Calculations on a wurtzite AlN(0001) thin-film capacitor with its top and bottom W(110) electrodes shorted together (8 cation planes thick, bcc W strained to fit the film, abrupt single-domain model, polarized from bottom to top, with one N vacancy in the layer of cation plane 5 from the bottom, one per 42 Å², neutral cell, planes counted from the interface that the polarization points away from) with r2SCAN+rVV10 (remark: not checked against measurements) yield a density of states at the Fermi level in cation plane 7 of 0.0040 per eV per cation and a density of states at the Fermi level in cation plane 8 of 0.019 per eV per cation. With r2SCAN+rVV10, we obtain for a wurtzite Al<sub>0.86</sub>Sc<sub>0.14</sub>N(0001) thin-film capacitor with its top and bottom Ir(111) electrodes shorted together (8 cation planes thick, ordered alloy with zigzag chains of the rarer cation, fcc Ir strained to fit the film, abrupt single-domain model, planes counted from the interface that the polarization points away from) (remark: not checked against measurements) a density of states at the Fermi level in cation plane 7 of 0.0075 per eV per cation and a density of states at the Fermi level in cation plane 8 of 0.021 per eV per cation. Calculations on a shorted capacitor of polar (Pca21) Hf0.5Zr0.5O2 (001) between Si-ended CoSi2(001) electrodes (8 cation planes thick, ordered alloy, fluorite-type CoSi2 strained to fit the film, abrupt single-domain model, polarization counted from cubic fluorite, with 1/2 F added for each outermost cation at its top interface, polarized toward the top interface, planes counted from the interface that the polarization points away from) with r2SCAN+rVV10 (remark: not checked against measurements; the electrode is strained by up to 5.1%) yield a density of states at the Fermi level in cation plane 7 of 0.0050 per eV per cation and a density of states at the Fermi level in cation plane 8 of 0.10 per eV per cation. Calculations on a shorted capacitor of wurtzite Al0.67Sc0.33N (0001) between Mo(110) electrodes (8 cation planes thick, ordered alloy with zigzag chains of the rarer cation, bcc Mo strained to fit the film, abrupt single-domain model, with 1 N removed and 1 O added for each outermost cation at its top interface, polarized away from the top interface, planes counted from the interface that the polarization points away from) with r2SCAN+rVV10 (remark: not checked against measurements) yield a density of states at the Fermi level in cation plane 7 of 0.012 per eV per cation and a density of states at the Fermi level in cation plane 8 of 0.055 per eV per cation.